Simulation summary

Mg2Pd5Te (space group Pbam) was studied in r²SCAN, where its Pd 4d orbital occupancy per atom equals 9.5, its occupied Pd 4d band center relative to the Fermi level equals -3.13 eV, its Te 5s orbital occupancy per atom equals 1.7, its occupied Te 5s band center relative to the Fermi level equals -12.88 eV, its Te 5p orbital occupancy per atom equals 4.2 and its occupied Te 5p band center relative to the Fermi level equals -5.31 eV.

Within r2SCAN shifted to the HSE06 gap, K2Zn2O3 (space group P21/c) is found to have a refractive index n (λ → ∞) of 1.81, an ε_inf of 3.29, a refractive index n (λ = 589 nm) of 1.87, a static electronic birefringence of 0.028, a Δn(589 nm) of 0.031 and an Abbe number V_d of 18.

Within r²SCAN, BaMgRhGa2 (space group P4/mmm) is found to have a magnetic moment per atom of 0.10 μ_B/atom.

FeCl6 (space group P-1) was studied in r2SCAN+U+rVV10, where its formation energy equals -0.51 eV atom⁻¹.

Within r²SCAN, La2Co3Sn5 (space group Ibam) is found to have a La 5d partial density of states at the Fermi level per eV per La atom of 0.46, a La 4f partial density of states at the Fermi level per eV per La atom of 0.093, a Co 3d partial density of states at the Fermi level per eV per Co atom of 0.89, a Sn 5s partial density of states at the Fermi level per eV per Sn atom of 0.028 and a Sn 5p partial density of states at the Fermi level per eV per Sn atom of 0.23.

Within r²SCAN, Ge2ClF4 (space group P1) is found to have a formation energy of -2.03 eV atom⁻¹.

Rb2NbS3 (space group P-1) was studied in r2SCAN+rVV10, where its electric field gradient V_zz at Nb equals -8.95 ×10²¹ V/m², its η_Q(Nb) equals 0.58, its modulus of the niobium nuclear quadrupole coupling e²Qq/h equals 69.3 MHz and its frequency of the uppermost Nb NQR line equals 11.2 MHz.

Mg2Ni (space group I4/mmm) was studied in r²SCAN, where its unscreened plasma energy of the conduction electrons equals 6.13 eV, its minimum unscreened plasma energy over polarizations equals 6.03 eV, its first (lowest) plasmon energy equals 12.66 eV, its −ε′/ε″ (633 nm) equals 0.21, its total solar absorptance of an opaque surface equals 34 % and its luminous transmittance of a 10 nm thick film equals 24 %.

Ba2RhAgIn6 (space group P-3m1) was studied in r²SCAN, where its bare plasma frequency ω_pl equals 3.80 eV, its Fermi velocity v_F (rms) equals 5.14 ×10⁵ m/s, its resistivity–mean free path product (ρλ) equals 18.5 ×10⁻¹⁶ Ω m², its minimum plasma energy ħω_p equals 3.17 eV, its maximum plasma frequency equals 4.07 eV and its product of resistivity and electron mean free path along the most favourable axis equals 16.8 ×10⁻¹⁶ Ω m².

BaGa2As2 (space group P21/c) was studied in HSE06 + SOC, where its smallest principal electron effective mass equals 0.25 mₑ, its electron effective mass along the heaviest direction equals 0.91 mₑ, its electron DOS mass m_de equals 1.3 mₑ, its effective density of states in the conduction band at 300 K equals 3.9e+19 per cm³, its hole effective mass equals 0.61 mₑ and its hole effective mass along the lightest direction equals 0.45 mₑ.

C6H8GdNO9S (space group P-1) was studied in r2SCAN+rVV10, where its elastic modulus c45 equals 1.1 GPa, its elastic modulus c46 equals -0.9 GPa and its elastic modulus c56 equals 2.3 GPa.

Within r²SCAN, Am2MoN4 (space group Fddd) is found to have a ρ × λ (worst axis) of 105 ×10⁻¹⁶ Ω m² and a transport spin polarisation of 100 %.